Computed values

| formula | symmetry | case | theory | remark | principal ²⁹Si hyperfine value (smallest in size) [MHz] | principal ²⁹Si hyperfine value (middle in size) [MHz] | principal ²⁹Si hyperfine value (largest in size) [MHz] |
|---|---|---|---|---|---|---|---|
| 4H-SiC | - | C-site N complexed with Si-site Ti (N_C–Ti_Si), 4H polytype, charge 0, spin 1/2, on the hexagonal site of C and the quasi-cubic site of Si, about Cs symmetry, nucleus: Si with 1 N at 1.83 Å and 3 C at 1.86 to 1.89 Å, 3.0 Å from the atom with the most spin | HSE06 | the isotropic part lacks core polarization | -22.6 | -23.1 | -24.4 |
| β-Si3N4 | #176 | interstitial Ir (Ir_i), charge 0, spin 1/2, about C1 symmetry, nucleus: Si with 4 N at 1.73 to 1.75 Å, 3.18 Å from the atom with the most spin | HSE06 | the isotropic part lacks core polarization | 0.90 | 2.23 | 2.37 |
| Si | - | substitutional Au impurity complexed with interstitial Cr (Au_Si–Cr_i), charge 0, spin 3/2, about C3v symmetry, nucleus: Si with 3 Si at 2.35 to 2.36 Å, 1 Au at 2.50 Å and 1 Cr at 2.69 Å, 2.69 Å from the atom with the most spin, mean of 3 alike | HSE06 | may be spin-contaminated; sensitive to the k-mesh; the isotropic part lacks core polarization | 38.9 | 41.6 | 62.7 |